DFT results

According to r2SCAN, Pd<sub>5</sub>Pt<sub>5</sub>In<sub>2</sub> (C2/m, no. 12) has a resistivity times mean free path along worst axis of 14.1 ×10⁻¹⁶ Ω m². At the r2SCAN level, Y<sub>2</sub>ZnAl<sub>2</sub> (Immm, no. 71) shows a resistivity times mean free path along worst axis of 36.4 ×10⁻¹⁶ Ω m² and a spin polarisation of current of 3 %.